Computed values

Task: estimate the rev-vdW-DF2 result for H/Mo(110) (H coverage 1.8 atoms/nm², lowest-energy site) (remark: this method missed its lab check on pure metals).
Answer: hydrogen adsorption energy E_ads referenced to gas-phase 1/2 H2 (negative values are exothermic) -0.71 eV

Task: estimate the r2SCAN+rVV10 result for the band of the C-O stretch of CO bonded to Mo (the higher in wavenumber of 2 such; one mode per cell) at the reacting site after the step Mo(CO)6 → Mo(CO)5* + CO on (101) surface of α-cristobalite SiO2 with 4.9 Q³ silanols/nm² (cell area 1.6 nm²) (remark: not checked against measurements; the product may have lower forms).
Answer: IR intensity per cell with the field normal to the surface 54 km/mol